Calculated properties

Within r²SCAN, a Ge atom occupying an As lattice site (site 3 of 3) in As4La2NiRh3 [P-4m2] (Ge doping level: 25%) is found to have a lattice constant a of 4.365 Å, a lattice constant c of 9.685 Å, a mean distance from the doped site to its 5 nearest neighbours of 2.500 Å and a change in volume per atom of 0.372 %.
Within HSE06, a neutral Zn-on-Pd antisite (site 2 of 2) in ZrPd6Zn [P4/mmm] (32-atom cell, from the pure elements) (remark: doubtful: it includes the strain energy of another functional's geometry) is found to have a formation energy of -0.6 eV.
Within r²SCAN, the (010) surface of cotunnite hafnium oxide [Pnma] (8.2 Å thick) is found to have a surface energy of 1.5 J/m2.
The neutral As vacancy (site 1 of 2) in As2B5P2Sb [R3m] (30-atom supercell) was studied in r2SCANh (remark: doubtful: the moment doesn't fit the electron count, so bands are partly filled on this k-mesh), where its calculated gap between filled and empty levels equals 0.000 eV, its net spin moment of the cell equals 0.778 μB and its largest spin moment on one atom equals 0.270 μB.
The (110) surface of Ag3Zr2 [I4/mmm] (4.7 Å thick) was studied in GGA-PBEsol, where its density of states within about 0.2 eV of the Fermi level equals 0.858 states/eV per atom.
IrAgCu6 [P4/mmm] was studied in r²SCAN, where its density of states within about 0.4 eV of the Fermi level equals 0.562 states/eV per atom.
AuBaScSe3 [P21/m] was studied in r²SCAN, where its electron effective mass equals 0.29 m_e.
The neutral Ag vacancy (site 1 of 5) in Ag15Pt [P-6m2] (32-atom supercell) was studied in r²SCAN, where its density of states within about 0.4 eV of the Fermi level equals 0.277 states/eV per atom.
The (001) surface of CoNi2 [Immm] (3.7 Å thick) was studied in MACE-MPA-0 (machine-learned potential), where its surface energy equals 2.3 J/m2.
A Lu atom occupying a Sc lattice site in Cu2O4Sc [C2/c] (1-in-4 replacement) was studied in AM05+U (remark: doubtful: the cells may differ in a second way, such as a distortion that only some of them made, so their differences needn't come from the stated change), where its density of states within about 0.4 eV of the Fermi level equals 0.192 states/eV per atom, its spin polarisation near the Fermi level equals 47.30 % and its largest spin moment on one atom equals 0.548 μB.
Within HSE06, a (100) film of RbCaSb (about 11 Å thick, with Sr for the outermost Ca) is found to have a calculated band gap of 1.4 eV.
Within r²SCAN, the (100) surface of copper(II) tantalate [P-1] (7.3 Å thick) (remark: not the ground state) is found to have an electron affinity of 5.1 eV.
Within HSE06, the (001) surface of CaInNSr [Cmcm] (9.9 Å thick) is found to have a work function of 3.2 eV.
AuBi2Sn [Pmmn] was studied in GGA-PBEsol (remark: without LO-TO splitting), where its highest zone-center phonon equals 135 cm-1.
The (010) surface of Sc6GeTe5 [C2/m] (18.3 Å film) was studied in HSE06 (remark: doubtful: it includes the strain energy of another functional's geometry), where its surface energy equals 0.6 J/m2.
Within GGA-PBEsol, substitutional Re in palladium (Re doping level: 12.5%) (remark: doubtful) is found to have a net spin moment of the cell of 0.848 μB.
Within BLYP, a neutral Ag antisite on the Au site in AgAuCaY [F-43m] (relative to the pure elements, supercell of 32 atoms) (remark: doubtful: it includes the strain energy of another functional's geometry) is found to have a formation energy of 1.2 eV.
Within SevenNet-l3i5 (machine-learned potential), the (10-11) surface of Bi2CaZn2 [P-3m1] (10.4 Å thick) is found to have a surface energy of 0.2 J/m2.
Within r²SCAN, a neutral As antisite on the P site (site 4 of 5) in Al4AsIn2P5 [P3m1] (relative to the pure elements, supercell of 48 atoms) is found to have a formation energy of 0.1 eV.
The (100) surface of Cl3CrRb [C2/c] (12.0 Å thick) was studied in HSE06 (remark: not the ground state), where its surface energy equals 0.1 J/m2.
Within EV93, a (001) slab of NbNi2 (~11 Å thick, indexed on the ordered crystal's axes, outermost Nb replaced by W) is found to have a calculated band gap of 0.0 eV.
The neutral Si vacancy (next to 2 Ge, 3 Ti and 4 Zr) in ordered Zr0.5Ti0.5Si0.5Ge0.5 [Pm] (relative to the pure elements, supercell of 32 atoms) was studied in r²SCAN, where its formation energy equals 2.3 eV.
Within vdW-DF-C09, a Nb atom occupying a Hf lattice site (site 1 of 2) in ordered Hf0.8Zr0.2S2 [P-3m1] (1-in-12 replacement) (remark: doubtful: the moment doesn't fit the electron count, so bands are partly filled on this k-mesh) is found to have a net spin moment of the cell of 0.625 μB and a largest spin moment on one atom of 0.358 μB.
The (110) surface of AsCa2MgP [Cmc21] (12.2 Å thick) was studied in HISS, where its calculated band gap equals 1.6 eV.
A neutral Y interstitial in BiIrY [P31m] (relative to the pure elements, supercell of 27 atoms) was studied in r2SCAN+D3(BJ), where its formation energy equals 2.3 eV.
Within r2SCAN+rVV10, a W atom occupying a Mo lattice site in MoSe2Te2V [P3m1] (1-in-4 replacement) is found to have a density of states within about 0.4 eV of the Fermi level of 0.228 states/eV per atom, a spin polarisation near the Fermi level of 13.76 %, a net spin moment of the cell of 3.959 μB and a largest spin moment on one atom of 1.125 μB.
Within PET-OMat-S (machine-learned potential), AsGaIn2P2 [P-3m1] is found to have an elastic constant C11 of 65.16 GPa, an elastic constant C12 of 100.4 GPa, an elastic constant C13 of 51.58 GPa, an elastic constant C33 of 99.79 GPa and an elastic constant C44 of 36.70 GPa.
Within r2SCAN+rVV10, In substituting for V (site 1 of 3) in HfV3O8 [Pmmm] (1 in 9) (remark: doubtful: it includes the strain energy of another functional's geometry) is found to have a substitution energy of 2.9 eV.
A Mn atom occupying a Co lattice site (next to 4 Co and 8 Pt) in Co3FePt4 [I4/mmm] (1-in-12 replacement) was studied in GGA-PBEsol, where its lattice constant a equals 5.339 Å, its lattice constant c equals 7.381 Å, its mean distance from the doped site to its 12 nearest neighbours equals 2.673 Å and its change in volume per atom equals 0.461 %.
A sheet of Zr3TiS8 [R-3m] (2 layers) was studied in HSE12s, where its calculated band gap equals 1.5 eV.
Within GGA-PBEsol, a (100) slab of Ag2CuMg (thickness ≈ 10 Å, indexed as {110} in the underlying tetragonal cell, Au substituted for the outermost Ag) is found to have a work function of 4.3 eV.
Within HSE06, B2Ca3Pt6Si [C2/m] is found to have a density of states within about 0.4 eV of the Fermi level of 0.273 states/eV per atom.